Within r2SCAN, Ag₂Cr₃NiSe₈ (#166) is found to have a mean on site force constant (Ag) of 76 N/m, a mean on site force constant (Ni) of 148 N/m, a mean on site force constant (Cr) of 150 N/m and a mean on site force constant (Se) of 124 N/m.
Within r²SCAN+rVV10, ordered ZrTe₀.₅S₁.₅ (#12) is found to have a mean on site force constant (Zr) of 157 N/m, a mean on site force constant (Te) of 107 N/m and a mean on site force constant (S) of 122 N/m.
BiHoPd (#216) was studied in r2SCAN, where its mean on site force constant (Ho) equals 113 N/m, its mean on site force constant (Pd) equals 93 N/m and its mean on site force constant (Bi) equals 124 N/m.
BaCuSb (#194) was studied in r²SCAN+rVV10, where its mean on site force constant (Ba) equals 62 N/m, its mean on site force constant (Cu) equals 59 N/m and its mean on site force constant (Sb) equals 102 N/m.
Within r²SCAN+rVV10, Ag₂SSnTe₂ (#36) is found to have a mean on site force constant (Ag) of 49 N/m, a mean on site force constant (Sn) of 155 N/m, a mean on site force constant (Te) of 105 N/m and a mean on site force constant (S) of 104 N/m.
Within r2SCAN, Ca₂O₁₆Ti₇ (#148) is found to have a mean on site force constant (Ca) of 126 N/m, a mean on site force constant (Ti) of 318 N/m and a mean on site force constant (O) of 219 N/m.
Within r2SCAN, BiVO4 (Pbcn) is found to have a mean on site force constant (Bi) of 134 N/m, a mean on site force constant (V) of 713 N/m and a mean on site force constant (O) of 211 N/m.
Within r2SCAN, Rb2O2 (Immm) is found to have a mean on site force constant (Rb) of 51 N/m and a mean on site force constant (O) of 144 N/m.
Within r²SCAN+rVV10, AsBaS₃ (#14) is found to have a mean on site force constant (Ba) of 63 N/m, a mean on site force constant (As) of 327 N/m and a mean on site force constant (S) of 119 N/m.
Within r²SCAN+U, Co₂NiO₄Si (#8) is found to have a mean on site force constant (Ni) of 138 N/m, a mean on site force constant (Co) of 134 N/m, a mean on site force constant (Si) of 675 N/m and a mean on site force constant (O) of 279 N/m.
Cu₂Fe₃O₈Se₂Sr₄ (#139) was studied in r2SCAN, where its mean on site force constant (Sr) equals 106 N/m, its mean on site force constant (Cu) equals 54 N/m, its mean on site force constant (Fe) equals 260 N/m, its mean on site force constant (O) equals 149 N/m and its mean on site force constant (Se) equals 105 N/m.
L12 Ir₃Ti (#221) was studied in r2SCAN, where its mean on site force constant (Ti) equals 156 N/m and its mean on site force constant (Ir) equals 239 N/m.